DFT results

compound; space group; system; theory; result
LaSiTe3; P21/c; -; r²SCAN+rVV10; volume 32.1 Å³/atom
Hf6TcFe5 (123); Immm; spin-unpolarized; DFT (r2SCAN); work function Φ 4.40 eV
Cu4Mo5O17; P-1; -; r²SCAN+U+rVV10; ΔE_f -1.59 eV/atom
CaMo2O4; I-4m2; -; hybrid DFT (HSE06); "highest magnetic moment on any atom 1.45 μ_B; saturation magnetisation μ_0M_s 0.00 T"
HfTa3N6; P21/m; -; DFT (r2SCAN); "shear modulus 178 GPa; E 451 GPa"
Bi5Ru2O12; C2/m; double counting: fixed, bands: r2scan, kelvin: 600; r²SCAN+DMFT at 600 K with a fixed double counting; magnetic-ion contribution to the states at the poorer edge of the DMFT gap (0 if there is no gap or a wide band sets it) 0.00 %
Cu3Ga; P63/mmc; -; DFT (r2SCAN); ΔE_f -0.10 eV/atom
Na2MgH4; I4/mmm; -; hybrid DFT (HSE06); calculated smallest direct gap 5.06 eV